Crystal	Symmetry	System	Method	Remark	Result
GeZrO4(100) surface	Cmmm	9.8 Å film	PBE	doubtful: it includes the strain energy of another functional's geometry	surface energy 0.82 J/m2
BeZn3S3Se	P3m1	(11-20) surface, 9.4 Å film	PBEsol	-	mean distance to the nearest neighbour 2.222 Å; distance between the film's outermost nuclei 8.167 Å; shortest distance between two atoms 2.038 Å